First-principles data

- Zr6Pd16Ga7 in Fm-3m: r2SCAN shear modulus G 58 GPa, Young's modulus of elasticity 156 GPa
- PaFe2Ga2C in P4/mmm: r2SCAN net spin moment 0.7 μB/atom
- Na4CuSc2In3ZrS12 in C2/m: DD-r2SCANH with spin-orbit coupling calculated E_gap 1.7 eV
- Cs2Hf4Ta2N9 in C2/m: r2SCAN+rVV10 cell volume per atom 15 Å³/atom
- Bi2SF4 in R-3m: HSE06 calculated smallest direct band-gap energy Eg,dir 3.67 eV, calculated band gap with SOC 2.51 eV
- Hf2ReRh in Fm-3m, (111) face: r2SCAN work function Φ 3.7 eV
- Mg2Pt3B in P4_332: r2SCAN calculated E_gap 0.0 eV
- Mg3Ta5Si4N14 in P3m1: r2SCAN cell volume per atom 11 Å³/atom
- GaCrSe3 in P31c: HSE06 calculated smallest direct band-gap energy Eg,dir 1.78 eV
- Pt3Ag2Au4 in P-3m1, (01-12) face: r2SCAN+rVV10 work function Φ 5.2 eV
- Al4Sb2Te2Se in Cmc2_1: r2SCAN+rVV10 E_form -0.5 eV per atom
- Hf2In2N in P-3m1: r2SCAN calculated density 10.98 g cm⁻³, atomisation energy per atom 5.30 eV per atom, total DOS at the Fermi energy 0.513 per eV per atom